DFT results

crystal  system  theory  remark  result
W(110)/a-Al2O3/W(110) MIM structure with 6.2 added oxygen atoms per nm²  Al atom (bonded to 4 O at 1.83 to 1.92 Å and 1 W at 3.22 Å; 2.0 Å from the defect's centre; 2.8 Å into the amorphous Al2O3 from the electrode's outer plane) at an O vacancy (1.4 Å outside the electrode's outer plane) in a stack  PBEsol ΔSCF on r2SCAN geometries  atoms' shifts narrowly missed their lab check; one small model of the interface; the stack has a lower, rebuilt form; the shift's zero is unsure by a few tenths of an eV; the frozen core made Al's shifts 12% off in test molecules  Al 2p core-level shift (CLS) referenced to the average binding energy 3 to 5.5 Å from the metal in amorphous Al2O3 with the defect absent -0.81 eV; frozen-orbital (initial-state) contribution to the Al 2p BE shift relative to the mean line of defect-free amorphous Al2O3 at 3–5.5 Å from the metal -0.13 eV; Al 2p ΔBE, final-state part (ref. mean line 3–5.5 Å from the metal in defect-free a-Al2O3) -0.68 eV
Pca2₁ ZrO2 with La on 6.25% and Ta on 6.25% of the cation sites  +2% biaxial strain relative to the polar phase's (001) plane, lowest-energy orientation for this phase, one Zr28La2Ta2O64 SQS cell  HSE06 on r2SCAN+rVV10 geometries  not checked against measurements  calculated energy band gap (counting any defect levels) 5.3 eV
a 5-layer stack of MoSe2 in AbA CaC BcB CaC AbA stacking  sites lettered from the bottom, anions in capitals  optB86b-vdW  not checked against measurements; sensitive to the choice of valence shells  Δz between the facing atomic planes of layers 1 and 2 (bottom layer = 1) 3.167 Å; Δz between the facing atomic planes of layers 2 and 3 (bottom layer = 1) 3.169 Å; Δz between the facing atomic planes of layers 3 and 4 (bottom layer = 1) 3.169 Å; Δz between the facing atomic planes of layers 4 and 5 (bottom layer = 1) 3.167 Å
hydroxylated α-Al2O3(0001), with 15.3 bridging OH per nm²  reaction O-H* + ZnMe2 → O-ZnMe* + CH4 (first ligand exchange), 1.37 nm² cell  HSE06-D3(BJ)//r2SCAN+rVV10  -  energy of the slab's lowest unoccupied state relative to the vacuum level after reaction and removal of any gas-phase product -1.00 eV